Calculated properties

At the DFT-r2SCAN level, the (110) PTc3 surface in #121 shows a work function φ of 4.4 eV.

According to DFT-r2SCAN, the (103) Re2Ti surface in #139 has a work function φ of 4.8 eV.

At the DFT-r2SCAN level, the (20-21) CaNi5 surface in #191 shows a work function φ of 3.7 eV.

At the DFT-r2SCAN level, the (10-10) AlFe3Sc2 surface in #194 shows a work function φ of 3.6 eV.

According to DFT-r2SCAN, the (001) surface of SrNbO3 in Pnma has a work function φ of 2.7 eV.

At the DFT-r2SCAN level, the (10-1) MoO12W4 surface in #12 shows a work function φ of 5.2 eV.

At the DFT-r2SCAN level, the (11-20) BaH8Mg2Rh surface in #164 shows a work function φ of 3.2 eV.

At the DFT-r2SCAN level, the (211) MoNb2Ti3 surface in #11 shows a work function φ of 4.5 eV.

At the DFT-r2SCAN level, the (123) FeMo6Ta5 surface in #71 shows a work function φ of 4.6 eV.

At the DFT-r2SCAN level, the (001) surface of PrMnCoSi2 in I-4m2 shows a work function φ of 2.0 eV.

According to DFT-r2SCAN, the (210) surface of antiperovskite Y3TlC in Pm-3m has a work function φ of 3.0 eV.

At the DFT-r2SCAN level, the (101) surface of Cu2Au5 in C2/c shows a work function φ of 4.8 eV.

According to DFT-r2SCAN, the (021) Gd3Os surface in #62 has a work function φ of 2.9 eV.

According to DFT-r2SCAN, the (103) Al2Au7Mg surface in #139 has a work function φ of 4.8 eV.

According to DFT-r2SCAN, the (102) surface of YMoC2 in Pnma has a work function φ of 3.3 eV.

According to DFT-r2SCAN, the (10-11) Al2Fe15Nd2 surface in #166 has a work function φ of 3.6 eV.

According to DFT-r2SCAN, the (102) La3N6Ta2 surface in #139 has a work function φ of 2.8 eV.

According to DFT-r2SCAN, the (110) Co2Ga3Mn surface in #123 has a work function φ of 4.7 eV.

At the DFT-r2SCAN level, the (105) Cu4MnSe4 surface in #121 shows a work function φ of 5.6 eV.

According to DFT-PBEsol, the (114) B4Fe2Mn surface in #71 has a work function φ of 5.0 eV.

According to DFT-r2SCAN, the (010) surface of MgRhGe2 in Cmcm has a work function φ of 3.7 eV.

According to r²SCAN+rVV10, the (010) Cu2SnTh2 surface in #65 has a work function φ of 4.3 eV.

According to DFT-r2SCAN, the (106) Au2InRh surface in #123 has a work function φ of 4.8 eV.

At the DFT-r2SCAN level, the (213) NiPt2Ta surface in #139 (non-spin-polarized) shows a work function φ of 4.9 eV.

According to DFT-r2SCAN, the (001) surface of Mn13Ge2 in P-1 has a work function φ of 3.9 eV.

According to DFT-r2SCAN, the (001) surface of Sc2CoGe2 in C2/m has a work function φ of 3.8 eV.

At the DFT-r2SCAN level, the (001) Au2Nd2Pd surface in #12 shows a work function φ of 3.1 eV.

At the DFT-r2SCAN level, the (105) Ni3Ti7 surface in #123 (non-spin-polarized) shows a work function φ of 4.2 eV.

According to r²SCAN+rVV10, the (0001) AlInO2 surface in #166 has a work function φ of 3.9 eV.

At the DFT-r2SCAN level, the (110) surface of La2AgAuCd in Cmmm shows a work function φ of 3.5 eV.

At the DFT-r2SCAN level, the (11-20) GeSi7 surface in #160 shows a work function φ of 4.7 eV.

According to DFT-r2SCAN, the (02-21) Al3Th2Ti surface in #166 has a work function φ of 3.3 eV.